Computed values

With DFT-LDA, we obtain for Gd-substituted SrZrO₃ perovskite (2 Gd replacing Sr, 1 Sr vacancy, 8-f.u. cell) (lowest-energy ordering sampled, stress-free Pm structure) (remark: not checked against measurements; 4f levels left out) a computed E_gap of 3.83 eV.
Calculations on NaCl-type SrO with 8 Ba substituted for Sr per 16 formula units (SG P1, 1 SQS cell, unstressed) with DD-PBE0 on r2SCAN+rVV10 geometries (remark: not checked against measurements) yield a computed E_gap of 4.34 eV.
Calculations on parallel-stacked CdI₂-type ZnCl₂-on-PtS₂ bilayer, AbC BcA (stacking sequence read from the bottom up, capital letters denote anions, lattice-matched by strain) with HSE06 on r2SCAN+rVV10 geometries (remark: not checked against measurements) yield a computed E_gap of 2.68 eV.
With HSE06 on r2SCAN+rVV10 geometries, we obtain for vacancy-compensated La-doped Pca2₁ HfO₂, La on 6.25% of cation sites and vacancies on 1.56% of O sites ((001) epitaxial film, biaxial strain of -3%, alloy modelled by one Hf₃₀La₂O₆₃ SQS, spatially uniform switching via a tetragonal structure) (remark: the tetragonal structure is distorted) a computed E_gap (at the transition state) of 5.69 eV.
With HSE06 on r2SCAN+rVV10 geometries, we obtain for a bilayer of SnSSe (S-Sn-Se from the bottom) on ZrS2 in AbC AbC stacking (sites lettered from the bottom, anions in capitals, strained to a common lattice) (remark: not checked against measurements) a computed E_gap of 1.58 eV.
With HSE06 on r2SCAN+rVV10 geometries, we obtain for Hf₀.₅Zr₀.₅O₂:(Y,Mo) in the polar Pca2₁ phase, on 12.5% and 6.25% of cation sites respectively (zero external stress, random alloy modelled by one Hf₁₃Zr₁₃Y₄Mo₂O₆₄ SQS) (remark: not checked against measurements) a computed E_gap (counting any defect levels) of 3.09 eV.
Calculations on non-polar orthorhombic (Pbcn) Hf0.5Zr0.5O2 with Zn on 6.25% of the cation sites and W on 6.25% of the cation sites (stress-free, one quasi-random Hf14Zr14Zn2W2O64 cell) with HSE06 on r2SCAN+rVV10 geometries (remark: not checked against measurements) yield a computed E_gap (counting any defect levels) of 4.07 eV.
With HSE06 on r2SCAN+rVV10 geometries, we obtain for wurtzite-type AlN with zinc substituted on 8.33% and titanium on 8.33% of the cation sites ((0001) film, +2% biaxial strain, Al₄₀Zn₄Ti₄N₄₈ SQS cell, homogeneous polarization switching via the h-BN-like structure) a computed E_gap (at the transition state) of 2.35 eV.
With HSE06 on r2SCAN+rVV10 geometries, we obtain for Y-doped antipolar orthorhombic Pbca ZrO₂ with 12.5% Y on the cation sites and 3.12% charge-compensating O vacancies on the O sites (epitaxially strained to the (111) plane of the polar phase at -2% biaxial strain, in its own lowest-energy orientation, single Zr₂₈Y₄O₆₂ SQS) (remark: not checked against measurements) a computed E_gap (counting any defect levels) of 5.35 eV.
Calculations on Ce-doped antipolar orthorhombic Pbca Hf₀.₅Zr₀.₅O₂ with 6.25% of the cation sites occupied by Ce (epitaxially strained to the (001) plane of the polar phase at +3% biaxial strain, in its own lowest-energy orientation, single Hf₁₅Zr₁₅Ce₂O₆₄ SQS) with HSE06 on r2SCAN+rVV10 geometries (remark: not checked against measurements) yield a computed E_gap (counting any defect levels) of 3.95 eV.
Calculations on C-doped tetragonal (P42/nmc) HfO₂ with C on 3.12% of anion sites and charge-compensating O vacancies on 3.12% of O sites (unstrained Hf₃₂C₂O₆₀ supercell) with HSE06 on r2SCAN+rVV10 geometries (remark: not checked against measurements; the tetragonal cell is distorted, and is tetragonal only on average) yield a computed E_gap (counting any defect levels) of 3.68 eV.
With HSE06 on r2SCAN+rVV10 geometries, we obtain for polar orthorhombic (Pca21) HfO2 with Sr on 6.25% of the cation sites and compensating vacancies on 3.12% of the O sites ((111) film at 0% biaxial strain, one quasi-random Hf30Sr2O62 cell, lowest unconstrained path found for polarization reversal in 32 formula units) a computed E_gap (at the transition state) of 5.39 eV.
Calculations on layered hexagonal (held flat) GaN with Zn on 16.7% of the cation sites and Si on 16.7% of the cation sites (clamped to the wurtzite phase's (0001) plane at +2% biaxial strain, one quasi-random Ga32Zn8Si8N48 cell) with DFT-LDA (remark: the same calculation in HSE06 missed its lab check) yield a computed E_gap (counting any defect levels) of 1.53 eV.
Calculations on a 4-layer stack of WSi2N4 in AbBcBbA CaAbAaC AbBcBbA BcCaCcB stacking (stacking sequence read from the bottom up, capital letters denote anions) with HSE06 on r2SCAN+rVV10 geometries (remark: not checked against measurements) yield a computed E_gap of 2.45 eV.
Calculations on perovskite BaTiO₃ with 1 Ti replaced by Ta and 1 O by N in a supercell of 8 formula units (stress-free Cm structure, most stable atomic arrangement found) with HSE06 on r2SCAN+rVV10 geometries (remark: not checked against measurements) yield a computed E_gap of 3.12 eV.
With HSE06 on r2SCAN+rVV10 geometries, we obtain for Sc/W co-doped orthorhombic Pbcn HfO₂ with 12.5% Sc and 6.25% W on the cation sites (zero external stress, random alloy modelled by one Hf₂₆Sc₄W₂O₆₄ SQS) (remark: not checked against measurements) a computed E_gap (counting any defect levels) of 4.25 eV.